Calculated properties

crystal & case & functional & remark & result \\
\hline
α-cristobalite SiO2(101) with 4.9 F per nm² & ligand transfer F* + GaCl3 → Cl* + GaFCl2, which hands Cl to a top Si atom (originally bonded to 3 O and 1 F), 1.63 nm² cell & ωB97M-V//r2SCAN+rVV10 with a CCSD(T) cluster correction & r2SCAN+rVV10 missed its lab check on barriers; a higher saddle may lie on the way & activation energy Ea, referenced to the adsorbed state 1.35 eV; ΔETS (relative to the separated reactants) 0.89 eV; reverse barrier height referenced to the adsorbed products 0.57 eV; largest cumulative energy rise from any state to a later one on the reaction and desorption pathway 1.39 eV \\
a-In–Ga–Zn–O with cation ratio In:Ga:Zn = 1:1:2 & Zn atom (bonded to 4 O at 1.90 to 2.07 Å), no defects, quench #8 & LAK on r2SCAN geometries & such values missed their lab check; a learned potential made the glass & C_Q (e²qQ/h) of ⁶⁷Zn 24.0 MHz \\